Simulation summary

According to r2SCAN with spin–orbit coupling, SrYAgTe₃ (Cmcm) has a spin splitting of the valence band of 0.00 meV, a spin-splitting parameter α of the valence band of 0.00 eV Å, a conduction-band spin splitting of 0.00 meV and a CB spin-splitting coefficient α of 0.00 eV Å.

At the r2SCAN with spin–orbit coupling level, Y₃Au₃Bi₄ (I-43d) shows a spin splitting of the valence band of 10 meV and a conduction-band spin splitting of 0.00 meV.

At the r2SCAN with spin–orbit coupling level, InGaWO₆ (P-31c) shows a spin splitting of the valence band of 0.00 meV, a spin-splitting parameter α of the valence band of 0.00 eV Å, a conduction-band spin splitting of 0.00 meV and a CB spin-splitting coefficient α of 0.00 eV Å.

At the r2SCAN with spin–orbit coupling level, BaPbGa₄O₈ (Imm2) shows a spin splitting of the valence band of 3 meV and a conduction-band spin splitting of 63 meV.

According to r2SCAN with spin–orbit coupling, Cs₂CaI₃Br (Immm) has a spin splitting of the valence band of 0.00 meV, a spin-splitting parameter α of the valence band of 0.00 eV Å, a conduction-band spin splitting of 0.00 meV and a CB spin-splitting coefficient α of 0.00 eV Å.

At the r2SCAN with spin–orbit coupling level, KCaVO₄ (Cmcm) shows a spin splitting of the valence band of 0.00 meV, a spin-splitting parameter α of the valence band of 0.00 eV Å, a conduction-band spin splitting of 0.00 meV and a CB spin-splitting coefficient α of 0.00 eV Å.

At the r2SCAN with spin–orbit coupling level, RbAsSe2 (C2/c) shows a spin splitting of the valence band of 0.00 meV, a spin-splitting parameter α of the valence band of 0.00 eV Å, a conduction-band spin splitting of 0.00 meV and a CB spin-splitting coefficient α of 0.00 eV Å.

At the r2SCAN with spin–orbit coupling level, LiAuThTe₃ (Cmcm) shows a spin splitting of the valence band of 0.00 meV, a spin-splitting parameter α of the valence band of 0.00 eV Å, a conduction-band spin splitting of 0.00 meV and a CB spin-splitting coefficient α of 0.00 eV Å.

At the r2SCAN with spin–orbit coupling level, C₁₁H₁₂N₂O₄S (P-1) shows a spin splitting of the valence band of 0.00 meV, a spin-splitting parameter α of the valence band of 0.00 eV Å, a conduction-band spin splitting of 0.00 meV and a CB spin-splitting coefficient α of 0.00 eV Å.

At the r2SCAN with spin–orbit coupling level, ordered Na₀.₅Li₀.₅NbO₂ (P-3m1) shows a spin splitting of the valence band of 0.00 meV, a spin-splitting parameter α of the valence band of 0.00 eV Å, a conduction-band spin splitting of 0.00 meV and a CB spin-splitting coefficient α of 0.00 eV Å.

At the r2SCAN with spin–orbit coupling level, BaSrBiNbO₆ (P222) shows a spin splitting of the valence band of 0.00 meV, a spin-splitting parameter α of the valence band of 0.12 eV Å, a conduction-band spin splitting of 65 meV and a CB spin-splitting coefficient α of 0.61 eV Å.

According to r2SCAN with spin–orbit coupling, CsBaNbS₄ (P2₁/m) has a spin splitting of the valence band of 0.00 meV, a spin-splitting parameter α of the valence band of 0.00 eV Å, a conduction-band spin splitting of 0.00 meV and a CB spin-splitting coefficient α of 0.00 eV Å.

According to r2SCAN with spin–orbit coupling, C₂₄H₂₀O₄PRe (I-4) has a spin splitting of the valence band of 3 meV and a conduction-band spin splitting of 0.00 meV.

According to r2SCAN with spin–orbit coupling, Al₂SiS (I-42d) has a spin splitting of the valence band of 3 meV and a conduction-band spin splitting of 0.00 meV.

According to r2SCAN with spin–orbit coupling, K₄NaCuAs₂ (P6₃/mmc) has a spin splitting of the valence band of 0.00 meV, a spin-splitting parameter α of the valence band of 0.00 eV Å, a conduction-band spin splitting of 0.00 meV and a CB spin-splitting coefficient α of 0.00 eV Å.

According to r2SCAN with spin–orbit coupling, RbCd3Cl7 (C2/m) has a spin splitting of the valence band of 0.00 meV, a spin-splitting parameter α of the valence band of 0.00 eV Å, a conduction-band spin splitting of 0.00 meV and a CB spin-splitting coefficient α of 0.00 eV Å.

At the r2SCAN with spin–orbit coupling level, Cu2ZnO4 (Pbcm) shows a spin splitting of the valence band of 0.00 meV, a spin-splitting parameter α of the valence band of 0.00 eV Å, a conduction-band spin splitting of 0.00 meV and a CB spin-splitting coefficient α of 0.00 eV Å.

According to r2SCAN with spin–orbit coupling, RaTi(BO₃)₂ (R-3m) has a spin splitting of the valence band of 0.00 meV, a spin-splitting parameter α of the valence band of 0.00 eV Å, a conduction-band spin splitting of 0.00 meV and a CB spin-splitting coefficient α of 0.00 eV Å.

According to r2SCAN with spin–orbit coupling, XeF3 (P21/c) has a spin splitting of the valence band of 0.00 meV, a spin-splitting parameter α of the valence band of 0.00 eV Å, a conduction-band spin splitting of 0.00 meV and a CB spin-splitting coefficient α of 0.00 eV Å.

At the r2SCAN with spin–orbit coupling level, Cs₂MgBr₄ (P2₁/m) shows a spin splitting of the valence band of 0.00 meV, a spin-splitting parameter α of the valence band of 0.00 eV Å, a conduction-band spin splitting of 0.00 meV and a CB spin-splitting coefficient α of 0.00 eV Å.

At the r2SCAN with spin–orbit coupling level, Na3VOS3 (Cmc21) shows a spin splitting of the valence band of 0.00 meV and a conduction-band spin splitting of 0.00 meV.

According to r2SCAN with spin–orbit coupling, CuCoSnS4 (Imma) has a spin splitting of the valence band of 0.00 meV, a spin-splitting parameter α of the valence band of 0.00 eV Å, a conduction-band spin splitting of 0.00 meV and a CB spin-splitting coefficient α of 0.00 eV Å.

At the r2SCAN with spin–orbit coupling level, FrCa(CO₃)F (P-62m) shows a spin splitting of the valence band of 0.00 meV and a conduction-band spin splitting of 0.00 meV.

At the r2SCAN with spin–orbit coupling level, LuPaO₄ (P4/mmm) shows a spin splitting of the valence band of 0.00 meV, a spin-splitting parameter α of the valence band of 0.00 eV Å, a conduction-band spin splitting of 0.00 meV and a CB spin-splitting coefficient α of 0.00 eV Å.